amorphous InGaZnO4, In atom (neighbours O at 2.11, 2.17, 2.20, 2.32 and 2.40 Å; H at 1.82 Å; nearest metal Ga at 3.04 Å; 1.82 Å from the defect) at an O vacancy holding one H (charge -1; as H on metal; the missing O was bonded to 2 In and 1 Ga; nearest metals In at 1.9 Å, In at 2.5 Å, Ga at 3.1 Å, Ga at 3.7 Å and Ga at 3.8 Å) / HSE06 on r2SCAN geometries (remark: such values missed their lab check, which had only other elements; a learned potential made the glass; it may ionize in a larger cell; metals trap two of the electrons, and in HSE06 such forms are almost never as stable as charge +1) / ¹¹⁵In quadrupole coupling C_Q (eQV_zz/h): 370 MHz / asymmetry η_Q of the quadrupole coupling tensor: 0.61